Computed values

β-Ga2O3 (C2/m), Se on O's site, charge +3, spin 1/2, on the O site with 3 Ga at a mean 1.91 Å, about C1 symmetry, nucleus: Ga with 5 O at 1.88 to 2.02 Å and 1 Se at 2.89 Å, 2.89 Å from the atom with the most spin / PBEsol on HSE06 geometries (remark: this charge is never the stable one) / CQ(⁶⁹Ga): 17.9 MHz / Voronoi atomic spin population ρ: 0.005 electrons
AlAs, B hopping between interstitial positions, path: the lowest for long-range travel, charge -1 / HSE06 (remark: not checked against measurements) / migration barrier Em: 0.40 eV
tmeda adsorbed on Al-terminated Ni2Al3(10-11), tmeda: tetramethylethylenediamine / r²SCAN+rVV10//rev-vdW-DF2 (remark: the same calculation in rev-vdW-DF2 missed its lab check on binding energies) / adsorption Gibbs free energy ΔG_ads(T, p) at T = 200 °C and p = 10 Pa, harmonic approximation: -0.21 eV / adsorption Gibbs free energy ΔG_ads(T, p) at T = 300 °C and p = 10 Pa, harmonic approximation: 0.09 eV / adsorption Gibbs free energy ΔG_ads(T, p) at T = 400 °C and p = 10 Pa, harmonic approximation: 0.39 eV
loss of one N atom from adsorbed N2O to the Mo(110) surface, leaving NO* and N*, at a chlorine precoverage of 8.9 atoms per nm², slab cell with a surface area of 1.12 nm² / harmonic transition-state theory on rev-vdW-DF2 (remark: this method missed its lab check on clean surfaces' barriers; the layer rearranges into a higher form than its reference, and a lower one may exist; an adsorbed state may be short-lived) / log10 of the rate constant of the forward reaction in s⁻¹ at 200 °C: 8.7 / log10 of the rate constant of the forward reaction in s⁻¹ at 300 °C: 9.5 / log10 of the rate constant of the forward reaction in s⁻¹ at 400 °C: 10.1
rutile TiO2, (Mg_Ti + Vac_O) complex, charge -1, spin 1/2, about C1 symmetry, nucleus: Ti with 6 O at 1.88 to 2.02 Å, 2.93 Å from the atom with the most spin / r²SCAN on HSE06 geometries / Voronoi atomic spin population ρ: 0.088 electrons
BiSbTe3 (P2/m), Mo on Sb's site, an ordered alloy / DD-RSH-CAM (remark: this method missed its lab check) / only thermodynamically stable charge state: 0.00 e
otherwise clean GaN(10-10) having one scandium atom in the nearest like top site not bonded to the site, reaction NH3(g) + CH3* → NH2* + CH4(g) (exchange with a surface group; the molecule's H atom bonds to the surface group's C atom, and the rest of the molecule stays on the surface) at a surface Ga atom, N-H at a neighbouring site, 1.32 nm² periodic surface cell / rev-vdW-DF2//r²SCAN+rVV10 (remark: not checked against measurements; the barrier may be largely the molecule's release from another site) / activation barrier from the adsorbed state: 1.54 eV / ΔE‡ measured from the infinitely separated reactants: 0.09 eV / barrier for the back reaction of the adsorbed products: 1.49 eV
amorphous In-Zn oxide (In:Zn = 5:1), In atom (bonded to 5 O; 3.89 Å from the defect) at interstitial H (charge -1; as H on metal; nearest metals In at 1.8 Å, In at 1.9 Å, In at 3.0 Å, In at 3.5 Å and Zn at 3.6 Å) / LAK on r²SCAN geometries (remark: such values missed their lab check, which had only other elements; a learned potential made the glass; usually not the lowest form at this charge) / ¹¹⁵In quadrupolar coupling constant C_Q: 209 MHz
an extra Ge atom in organosilicate glass (SiCOH) with CH2 as a quarter of its bridges, charge +2, Fermi level at mid-gap, mean over cells' lowest sites / DD-PBE0 on r²SCAN geometries (remark: not checked against measurements; the glass is a bond-switching model) / dissolution energy with respect to a free Ge atom: 0.89 eV
β-Si3N4 (P6_3/m, #176), (B_Si + Mg_Si) complex, charge 0, spin 1/2, about C1 symmetry, nucleus: Mg with 4 N at 1.90 to 2.06 Å, part of the defect, 2.06 Å from the atom with the most spin / DD-PBE0 on HSE06 geometries / magnesium-25 quadrupole coupling constant eQV_zz/h: 17.3 MHz / Voronoi atomic spin population ρ: 0.003 electrons
wurtzite AlN (P63mc), S on N's site next to Zr on Al's site, charge -1, spin 1/2, about C1 symmetry, nucleus: N with 3 Al at 1.81 to 1.86 Å and 1 Zr at 2.13 Å, 2.13 Å from the atom with the most spin / HSE06 (remark: the ground state is unsure) / ¹⁴N isotropic hyperfine coupling constant: -0.35 MHz / axial part b of the ¹⁴N hyperfine interaction (A∥ = a_iso + 2b): 2.10 MHz / ¹⁴N NQCC: -1.06 MHz / ηQ: 0.13 / Voronoi atomic spin population ρ: 0.054 electrons / integrated p spin density inside the atomic PAW sphere: 0.015 electrons
In2SeTe2 quintuple layer of α-In2Se3 type (Te-In-Te-In-Se from the top), centred-middle-anion AbCaB stacking, both metals sixfold, clamped to the polar lattice, referenced to the polar form with its fourfold metal below / LDA (remark: not checked against measurements; rough, as the gap is nearly or fully closed; the gap closes away from the polar form, so it's sensitive to the k-mesh) / ΔE_tot w.r.t. the polar polymorph: -6.65 meV per 5-atom cell
polar o-Hf0.5Zr0.5O2 with 6.25% of the cations replaced by Lu and 1.56% of the O sites left vacant as compensation, (111) epitaxial film, biaxial strain of +2%, alloy modelled by one Hf15Zr15Lu2O63 SQS, spatially uniform switching by oxygen transit through the metal planes, via Pbcm / LDA (remark: the same calculation in r2SCAN+rVV10 missed its lab check; real films switch at far lower fields) / intrinsic coercive field for forward switching, from the steepest slope of the energy path: 20.2 MV/cm / theoretical intrinsic coercivity from the steepest slope of the polarization-reversal path, backward: 19.1 MV/cm
HfF4(-111), reaction Hf(Me2amd)2* + F* + H(Me2amd)(g) → Hf(Me2amd)3* + HF(g) (Me2amd = N,N'-dimethylacetamidinate) at a top Hf atom (originally bonded to 6 F), 1.78 nm² cell / ωB97M-V//r²SCAN+rVV10 (remark: not checked against measurements; a state may be metastable) / reaction energy of ligand uptake: 1.23 eV
Ni(iPr-dad)2 adsorbed on Ni/Si-terminated NiSi(111) precovered with 3.9 I per nm², 1.54 nm² cell, iPr-dad: 1,4-diisopropyl-1,4-diazabutadiene / RPBE//rev-vdW-DF2 (remark: the same calculation in rev-vdW-DF2 missed its lab check on clean surfaces; it binds differently on the clean surface) / adsorption energy difference from the bare surface (positive if weaker): -0.30 eV
Ti3SiC2 (P63/mmc), Ta migration by the vacancy mechanism, starting from Ta on Si's site and a vacancy of Si, whose lowest pair has Ta moved to Ti's site / r2SCAN / QTAIM (Bader) net atomic charge of Ta at the saddle point: -0.56 e / m_Ta at the TS: 0 μ_B / defect relaxation volume in the saddle-point configuration: 4.7 Å^3 / minimum Ta-Ti distance at the transition state: 2.51 angstrom / minimum Ta-Si distance at the transition state: 2.57 angstrom / minimum Ta-C distance at the transition state: 3.25 angstrom
In-Zn-O in the amorphous phase (In:Zn at. ratio 1:1), 11 O atoms (those within 4 Å of the defect) at an O vacancy (charge 0; the missing O was bonded to 2 In and 2 Zn; nearest metals In at 1.4 Å, Zn at 1.7 Å, In at 2.6 Å, Zn at 2.7 Å and Zn at 3.0 Å) / r2SCAN (remark: not checked against measurements; a learned potential made the glass; it may ionize in a larger cell) / average defect-induced change in the initial-state O 1s binding energy of the same atoms: 0.00 eV
N_O near the a-HfO2/a-In3GaZn2O8 interface, 6.4 Å into the amorphous In3GaZn2O8 from interface 1, at a site bonded to 1 Ga + 2 In + 1 Zn, Fermi level at the VBM of amorphous In3GaZn2O8, against N2 molecules and O2 molecules / r2SCAN (remark: one site in one model; includes a wider rearrangement of the stack; not checked against measurements) / formation energy, charge state +3: 2.72 eV / formation energy, charge state +2: 3.06 eV / formation energy, charge state +1: 4.49 eV
amorphous In-Ga-Zn oxide (In:Ga:Zn = 1:2:1), In atom (bonded to 5 O; 3.81 Å from the defect) at interstitial H (charge -1; as a hydroxyl; nearest metals Ga at 2.3 Å, Ga at 2.3 Å, Zn at 2.8 Å, Zn at 3.0 Å and In at 3.0 Å) / LAK on r²SCAN geometries (remark: such values missed their lab check, which had only other elements; a learned potential made the glass; metals trap two of the electrons, and in HSE06 such forms are almost never as stable as charge +1; includes a lasting rearrangement of the glass; the sign means little, as η is near 1) / ¹¹⁵In quadrupolar coupling constant C_Q: -240 MHz
GaN, (Ca_Ga + P_N) complex, μ_tot(q = +1) = 0 μB, μ_tot(q = 0) = 1 μB, q = +1 in a metastable atomic configuration / HSE06 (remark: it has rearranged away from the named sites; one vibration describes it poorly; such values missed their lab check) / effective phonon energy at charge +1, +1/0 configuration coordinate: 34 meV / Huang–Rhys factor in charge state 0, starting from the geometry of charge state +1: 100 / effective phonon energy at charge 0, +1/0 configuration coordinate: 25 meV
gaseous PMe2(OtBu), name: (tert-butoxy)dimethylphosphine / binary-encounter-Bethe (BEB) theory on G0W0 levels//ωB97X-D3(BJ) (remark: this method missed its lab check) / maximum total electron ionization cross section σ_max: 23.7 Å²
fluorinated rutile SnO2(110) slab with 9.3 surface F per nm², reaction Sn* + 4 F* + 2 HNMe2(g) → Sn vacancy + SnF2(NMe2)2(g) + 2 HF(g) at a top Sn atom (originally bonded to 5 O and 1 F), 1.29 nm² slab cell / r²SCAN+rVV10 (remark: this method missed its lab check on which materials etch; sensitive to the slab's thickness) / energy change of the overall reaction per etched atom: 6.80 eV
HfO2 (amorphous), reaction Hf-O + H2S → Hf-SH + H-O of one molecule with one Hf-O bond, one bond chosen as representative, 2.01 Å long, coordination 5 O at the attacked Hf and 3 Hf at the leaving O, angles to the bond at that O 104° and 137° / rev-vdW-DF2 on r²SCAN+rVV10 geometries (remark: not checked against measurements; a learned potential made the glass; other bonds change too; the search is unsure in glasses with a metal) / energy of the pre-reaction complex relative to the gas-phase molecule and the bare glass: 4.60 eV
clean Ru(0001), C atom (bonded to 3 H and C; one of 4 alike) of intact adsorbed Zr(NEtMe)4, surface coverage 0.63 nm⁻² / PBEsol ΔSCF on r²SCAN+rVV10 geometries (remark: its lab check passed, but had no case like this) / C 1s binding energy (referenced to the Fermi level, calibrated to one measured line): 284.60 eV